When tetrakis(dimethylamido)hafnium adsorbed on a full inhibitor layer of 3-hexyne (bound by hexyne → C6H9* + ½ H2; 3.2 per nm²) on bare cubic TaN(100), distorted (1.54 nm² cell, gas at 10 Pa) is calculated with transition-state theory on optB88-vdW//r2SCAN+rVV10 (remark: not checked against measurements; its electronic state is in doubt; the ideal slab's distortion is peculiar to this cell; with estimated vibrations), the log10 of the equilibrium fractional coverage by the intact molecule, ignoring reactions (250 °C) is -6.4.

We ran transition-state theory on optB88-vdW//r2SCAN+rVV10 on the reaction Ru(tmm)(CO)3 → Ru(tmm)(CO)2* + CO* (Ru(tmm)(CO)3 = tricarbonyl(trimethylenemethane)ruthenium) at a full inhibitor layer of phenol (bound by phenol → C6H5O* + ½ H2; 2.5 per nm²), less one molecule per cell, on bare (0001) face of ruthenium (A = 1.57 nm², P = 10 Pa) (remark: not checked against measurements; the product can fall back, so it assumes a further step that takes 1 s; with estimated vibrations) and found that its log10 of the net rate per site in s⁻¹, ignoring competing reactions (150 °C) is -1.8, its log10 of the net rate per site in s⁻¹, ignoring competing reactions (250 °C) is -1.5 and its log10 of the net rate per site in s⁻¹, ignoring competing reactions (350 °C) is -1.2.

When MoO2Cl2 adsorbed on a full inhibitor layer of aniline (bound by aniline → C6H6N* + H*; 1.7 per nm²) on bare a-HfO$_{2}$ (lateral cell area: 1.19 nm²) is calculated with r2SCAN+rVV10 (remark: one patch of a glass that a learned potential made), the shortest distance from the molecule's O to an inhibitor's H is 2.20 Å, the shortest distance from the molecule's Cl to the surface's Hf is 2.67 Å, the shortest distance from the molecule's Mo to the surface's O is 1.98 Å, the height of the precursor's Mo above the undisturbed layer's top heavy atom is -1.0 Å and the net Bader charge of the adsorbed molecule is -0.21 e.

We ran r2SCAN+rVV10 on H2 adsorbed on amorphous Si3N4 with 4.3 NH2 and 4.3 NH per nm², carrying the product of N-H* + Ru(acac)3 → N-Ru(acac)2* + Hacac (2.33 nm² cell) (remark: one patch of a glass that a learned potential made; the slab has a lower form) and found that its change in the cell's dipole moment on adsorption (positive if its positive end points outward) is -0.01 e Å, its zero-point correction to the adsorption energy is 0.05 eV and its harmonic entropy of adsorption (250 °C, 1 bar) is -73 J/(mol K).

We ran transition-state theory on optB88-vdW//r2SCAN+rVV10 on the reaction Hf(NMe2)4 → C8H23HfN4* + H* (by C-H scission, on the surface's metal atoms; Hf(NMe2)4 = tetrakis(dimethylamido)hafnium) at a full inhibitor layer of aniline (bound by aniline → C6H6N* + ½ H2; 3.5 per nm²), less one molecule per cell, on W(110), with half a layer of O in threefold hollows (2×1) (1.70 nm² cell, gas at 10 Pa) (remark: not checked against measurements; with estimated vibrations) and found that its Arrhenius activation energy of the reaction from the adsorbed state (250 °C) is 0.49 eV, its log10 of the rate constant of the reaction from the adsorbed state in s⁻¹ (250 °C) is 3.4 and its log10 of the reaction probability per collision (250 °C) is -4.1.

When the reaction Ru(tmm)(CO)3 → Ru(tmm)(CO)2* + CO (Ru(tmm)(CO)3 = tricarbonyl(trimethylenemethane)ruthenium) at a full inhibitor layer of (dimethylamino)trimethylsilane (bound by SiMe3(NMe2) → SiC3H9* + C2H6N*; 0.7 per nm²) on dried amorphous SiO$_{2}$ with 1.4 × 10¹⁴ free OH/cm² and strained, exposed surface Si (A = 1.45 nm², P = 10 Pa) is calculated with transition-state theory on optB88-vdW//r2SCAN+rVV10 (remark: not checked against measurements; one patch of a glass that a learned potential made; the slab has a lower form; with estimated vibrations), the log10 of the rate constant of the reaction from the adsorbed state in s⁻¹ (250 °C) is -1.4.

When bis(ethylcyclopentadienyl)ruthenium adsorbed on a full inhibitor layer of iodoethane (bound by EtI → C2H5* + I*; 1.7 per nm²), less one molecule per cell, on clean (100)-oriented TiN surface (A = 1.78 nm², P = 10 Pa) is calculated with transition-state theory on r2SCAN+rVV10 (remark: not checked against measurements; with estimated vibrations), the log10 of the equilibrium fractional coverage by the intact molecule, ignoring reactions (250 °C) is -0.5.

We ran optB88-vdW//r2SCAN+rVV10 on the reaction HfCp2Me2 → HfC11H13* + CH3* (HfCp2Me2 = bis(cyclopentadienyl)dimethylhafnium) at a full inhibitor layer of 3-hexyne (bound by hexyne → C6H9* + ½ H2; 2.7 per nm²) on bare Cu(111) (1.48 nm² cell) (remark: not checked against measurements; a higher saddle may lie on the way; a surface atom is drawn up, over an unknown barrier; an unconfirmed saddle) and found that its transition-state energy (relative to the separated reactants) is 2.86 eV, its activation barrier (from the adsorbed state) is 3.60 eV and its shift of the transition-state energy by the inhibitor (inhibited less uninhibited surface, each at its best site) is 2.90 eV.

When the reaction Cl* + PH2(tBu) → H* + PH(tBu)Cl (PH2(tBu) = (tert-butyl)phosphine) on Si$_{0.5}$Ge$_{0.5}$(100)-2×1 surface with one chlorine atom bonded to each end of every dimer (lateral cell area: 1.22 nm²) is calculated with HSE06-D3(BJ)//r2SCAN+rVV10 (remark: r2SCAN+rVV10 missed its lab check on barriers; a lower path may exist; one random arrangement of the alloy), the transition-state energy (relative to the separated reactants) is 1.85 eV.

We ran r2SCAN+rVV10 on MoF6 adsorbed on H-passivated 4H-SiC(0001) with one H atom per top-layer Si (lateral cell area: 0.98 nm²) (remark: an electron probably moves on adsorption; on the hexagonally stacked one of this polytype's two terraces) and found that its change in the cell's dipole moment on adsorption (positive if its positive end points outward) is -0.07 e Å, its zero-point correction to the adsorption energy is 0.00 eV and its harmonic entropy of adsorption (250 °C, 1 bar) is -136 J/(mol K).

When the reaction MoCl5 → MoCl4* + Cl* at a full inhibitor layer of butanal (bound by butanal → C4H7O* + ½ H2; 6.1 per nm²) on bare (0001) face of cobalt (A = 1.47 nm², P = 10 Pa) is calculated with transition-state theory on optB88-vdW//r2SCAN+rVV10 (remark: not checked against measurements; a product has no bond to the surface, and might desorb; an unconfirmed saddle; the inhibitors move aside, over an unknown barrier; with estimated vibrations), the log10 of the reverse rate constant in s⁻¹ (400 °C) is -3.2.

We ran transition-state theory on optB88-vdW//r2SCAN+rVV10 on the reaction O-H* + MoOCl4 → O-MoOCl3* + HCl on 2×1 reconstruction of Si(100) with one OH and one H coadsorbed on each dimer and OH at the same end of every dimer in a row (A = 1.18 nm², P = 10 Pa) (remark: not checked against measurements; other bonds change too) and found that its log10 of the rate constant of desorption of the gaseous product in s⁻¹ (250 °C) is 12.7.